DFT results

r²SCAN predicts that TaTi2Mg3N6 (C2/m, No. 12) has a C46 of 31.9 GPa.
r²SCAN gives Co2TiMg3 (Fd-3m, No. 227) a mean atoms-in-molecules (AIM) basin volume for Mg of 7.7 Å3, a mean atoms-in-molecules (AIM) basin volume for Ti of 12.4 Å3 and a mean atoms-in-molecules (AIM) basin volume for Co of 30.8 Å3.